DFT results

Task: estimate the BLYP+D3 result for LuGaO3 (Imma) (remark: doubtful: it includes the strain energy of another functional's geometry).
Answer: ΔEf -2.78 eV per atom

Q: What does hybrid DFT (HSE06) give for InAl5P4As2 (P3m1) (remark: doubtful: it includes the strain energy of another functional's geometry)?
A: The ΔEf is -0.61 eV per atom.

Q: What does DFT (PBEsol) give for WZrO4 (Imm2)?
A: The ΔEf is -2.32 eV per atom.

Task: estimate the MS-PBEl result for ordered Sc0.5Ga0.5N (P4/nmm).
Answer: ΔEf -0.89 eV per atom

Q: What does DFT (r2SCAN) give for Ta4GaC2P (P-6m2)?
A: The ΔEf is -0.73 eV per atom.

Task: estimate the OFR2 result for Hf3Rh6Zn2Ga (Immm) (remark: doubtful: it includes the strain energy of another functional's geometry).
Answer: ΔEf -0.86 eV per atom

Task: estimate the DFT-LDA result for LaGaOS2 (Pca21) (remark: doubtful: it includes the strain energy of another functional's geometry).
Answer: ΔEf -2.11 eV per atom

Q: What does hybrid DFT (HSE06) give for Ti6Ru2CoNiCu2 (I4mm)?
A: The ΔEf is -0.37 eV per atom.

Q: What does r2SCAN+rVV10 give for KYIn2Br6 (R3)?
A: The ΔEf is -1.71 eV per atom.

Task: estimate the DFT (PBEsol) result for YTaN2O (Pmc21).
Answer: ΔEf -2.04 eV per atom

Task: estimate the DFT (r2SCAN) result for BaAlCu2 (R3m).
Answer: ΔEf -0.16 eV per atom

Q: What does DFT (PBEsol) give for GaAl2BSb4 (Pm)?
A: The ΔEf is 0.09 eV per atom.

Task: estimate the DFT-LDA result for WAu5 (Cmmm).
Answer: ΔEf 0.36 eV per atom

Q: What does AM05 give for WTiZrSnS8 (P-1) (remark: doubtful: it includes the strain energy of another functional's geometry)?
A: The ΔEf is -0.84 eV per atom.

Task: estimate the hybrid DFT (HSE06) result for TiNbRh4Al2 (Pmm2) (remark: doubtful: it includes the strain energy of another functional's geometry).
Answer: ΔEf -0.79 eV per atom

Task: estimate the MACE-MPA-0 (machine-learned potential) result for Y3AlO (Pm-3m).
Answer: ΔEf -1.43 eV per atom